DFT results

Compound	Theory	Remark	Segregation energy referenced to the solute's lowest-energy site in bulk W (negative values favor segregation) [eV]
B diffusion along the Σ5 (001) twist grain boundary in bcc W	r²SCAN	this method missed its lab check	-4.51